Simulation summary

- BiNbO6Pb2 (Pmm2): DFT-PBE mean atomic volume 18.0 Å³ per atom
- KNi2Se2 (I4/mmm), -2% (001) biaxial strain: PET-MAD-S 1.6 (machine-learned potential) frequency of the lowest Γ-point optical mode (negative values denote imaginary frequencies) 39.40 cm⁻¹
- Bi3SbSeTe5 (Cm): GFN1-xTB (tight binding) mean atomic volume 29.3 Å³ per atom
- elpasolite Cs2LiYCl6 (Fm-3m): DFT-PBE lattice constant a 10.61 Å, ρ_calc 3.191 g/cc, mean NN distance 2.869 Å, minimum first-shell distance around Cl 2.646 Å, longest center-to-vertex distance in the Cl coordination polyhedron 2.660 Å; vs experiment: a = 10.479 Å (elpasolite (cubic K2NaAlF6 type), powder X-ray diffraction), density = 3.31 g/cm³
- ordered Sn0.125Si0.875C (Cm): PET-OMat-S+D3(BJ) (machine-learned potential) modulus of rigidity (Hill average) 163.8 GPa, aggregate Young's modulus Y (VRH) 386.9 GPa, ν_VRH 0.181, Vickers hardness predicted by an empirical model 24.73 GPa, isotropic aggregate VP 10.37 km/s, speed of sound (shear waves, polycrystal) 6.471 km/s
- Pt3Ir5Si4 (P3m1): DFT-PBEsol electronic DOS in a window of about ±0.4 eV centered on the Fermi energy 0.499 states/eV per atom
- As12HoMn4 (Im-3): DFT-PBE lattice constant a 8.465 Å
- Au2Ag (P63/mmc): DFT-PBE theoretical bandgap energy 0.00 eV
- rhombohedral perovskite AlLaO3, +1% (11-20) biaxial strain: DFT-PBEsol hole effective mass (harmonic mean over directions) 1.380 m₀, E(ε) − E(0) 2.167 meV atom⁻¹, mean in-plane stress (negative in compression) 3.591 GPa
- CaCu2S4Zr (Pc): DFT-PBEsol lattice constant a 6.278 Å, lattice parameter b 6.775 Å, cell length c 6.507 Å, ρ_calc 4.671 g/cc, mean NN distance 2.352 Å, ∠(a, c) of the conventional cell 96.61 deg
- Fe6MnPt (Cmmm): DFT-PBEsol electronic DOS in a window of about ±0.2 eV centered on the Fermi energy 1.048 states/eV per atom, spin polarization around the Fermi energy 17.66 %, largest atomic spin magnetic moment 2.477 μB
- Hf3O8Sn (Pmm2): RPBE (remark: doubtful: it includes the strain energy of another functional's geometry) ΔEf -2.72 eV per atom
- AgF2Li (Cm), -2.4% strain along [100], no Poisson relaxation: DFT-PBEsol (remark: doubtful: the differences between the cells may be largely numerical noise or rounding) hole effective mass (harmonic mean over directions) 7.180 m₀
- Pt (Fm-3m): DFT-PBEsol electronic DOS in a window of about ±0.2 eV centered on the Fermi energy 1.777 states/eV per atom, mean Fermi speed 4.330 10⁵ m/s, modulus of rigidity (Hill average) 68.70 GPa, aggregate Young's modulus Y (VRH) 191.2 GPa, stiffness matrix element C11 364.1 GPa, stiffness matrix element C12 256.8 GPa; vs experiment: shear modulus = 62 GPa, Young's modulus = 168 GPa (fcc), C11 = 347 GPa (cubic, single crystal, 298 K), C12 = 251 GPa (cubic, single crystal, 298 K)
- ordered AlP0.5As0.5 (P-4m2): DFT-PBE stiffness matrix element C33 113.6 GPa, stiffness matrix element C44 55.50 GPa, ν_VRH 0.257, Vickers hardness predicted by an empirical model 6.548 GPa, isotropic aggregate VP 6.656 km/s, speed of sound (shear waves, polycrystal) 3.805 km/s
- ordered MoS1.75Se0.25 (P3m1), -0.5% (0001) biaxial strain: PBE+D3(BJ) mean atomic volume 17.4 Å³ per atom
- Co2GePd2Si (P3m1), -1.5% uniaxial deformation along [0001]: DFT-PBEsol mean atomic volume 12.7 Å³ per atom
- O6Pb3Te (Cmcm): rVV10 mean atomic volume 20.8 Å³ per atom
- Ta3VS10 (Amm2): DFT-r2SCAN (remark: doubtful) hole effective mass (harmonic mean over directions) 0.779 m₀
- ordered Mg0.25Zn0.75O (Amm2), +2.25% strain along [001], no Poisson relaxation: DFT-PBE E(ε) − E(0) 3.039 meV atom⁻¹, uniaxial tensile stress (negative in compression) 3.579 GPa
- TiNbCu4Al2 (Pmm2): DFT-PBE (remark: doubtful: it includes the strain energy of another functional's geometry) ΔEf -0.13 eV per atom
- CdGePbS4 (I-4): DFT-PBE mean atomic volume 29.6 Å³ per atom
- Lu2ScAlO6 (I4/m), at 4 GPa: DFT-r2SCAN conduction-band effective mass 0.86 m₀
- GeS6SrTe (P-31c): SCAN (remark: doubtful: it includes the strain energy of another functional's geometry) ΔEf -0.47 eV per atom